Calculated properties

Crystal; Space group; Case; Method; Remark; Result
MoO2Br2 adsorbed on (112)-oriented, Si-terminated tetragonal MoSi2 after prior adsorption of 7.3 H atoms/nm²; -; periodic surface cell of 1.24 square nanometres; r²SCAN+rVV10//rev-vdW-DF2; "the same calculation in rev-vdW-DF2 missed its lab check on clean surfaces; the surface itself rearranges; the layer rearranges into a higher form than its reference, and a lower one may exist; an adsorbed state may be short-lived"; adsorption energy relative to that on the clean surface (positive = destabilized) -0.06 eV
an O vacancy with added 2 H near the interface of amorphous HfO2 on monolayer WS2; -; 1.1 Å into the amorphous HfO2 from interface 1; r²SCAN+rVV10; "one site in one model; the defect moves or rebonds away from this site; a lower structure may be missing; not checked against measurements"; binding energy (positive if bound) relative to 2 separate atoms of interstitial H 5.6 Å into the amorphous HfO2 (Fermi level at the CBM of monolayer WS2) -0.28 eV
beta-F3Y; -; carbon at an interstitial site; DFT-HSE06; "a lower state may be missing; the host's gap may be too narrow; this method missed its lab check"; "charge-state transition level (4+/2+) referenced to the VBM 3.27 eV; charge-state transition level (4+/2+) under the CBM 6.96 eV"
atomic C on the Si/Ti-terminated C54-TiSi2(131) surface; -; a < b < c axes, 1.4 C atoms/nm² coverage, lowest-energy site; RPBE on rescaled rev-vdW-DF2 geometries; the same calculation in rev-vdW-DF2 missed its lab check on pure metals; formation energy of adsorbed carbon from CH4(g) with 2 H2(g) as byproduct (negative means exothermic) 2.06 eV
ZrSiO4; I41/amd; F on O's site next to a vacancy of Si, charge 0, spin 1/2, about Cs symmetry, nucleus: Si with 4 O at 1.62 to 1.64 Å, 4.33 Å from the atom with the most spin, mean of 2 alike; DFT-HSE06; -; net unpaired spin inside the atomic Voronoi polyhedron 0.000 electrons
Al2SbAs; P-4m2; interstitial Mo, an ordered alloy; DD-RSH-CAM; "a lower state may be missing; spin-orbit coupling matters here, and is left out; less sure for a partly filled d or f shell; this method missed its lab check"; "charge-state transition level (+/0) referenced to the VBM 0.91 eV; charge-state transition level (+/0) under the CBM 0.51 eV"
4H-SiC(0001) surface functionalized with one OH at each top-layer Si site; -; "F atom (in CHF2; bonded to C; one of 2 alike) of reacted CF2 (turned into CHF2 (with H from the slab, on O)), surface coverage 1.02 nm⁻²"; r²SCAN+rVV10; "an idealized termination; other products may be lower"; "d(F–C) 1.36 angstrom; vertical distance above the highest heavy atom of the adsorbate-free surface 1.9 angstrom"
reaction Co(iPr-amd)2(g) + 3/2 chd(g) → Co(s) + 21/2 C2H4(g) + 4 HCN(g); -; chd: 1,3-cyclohexadiene, iPr-amd: N,N'-diisopropylacetamidinate; r²SCAN+rVV10//rev-vdW-DF2; this method missed its lab check, putting depositions too far uphill; "ΔE_elec of reaction 14.14 eV; Gibbs reaction energy at 200 °C, all gases at 1 bar each 3.42 eV; Gibbs reaction energy at 300 °C, all gases at 1 bar each 1.44 eV; Gibbs reaction energy at 400 °C, all gases at 1 bar each -0.53 eV"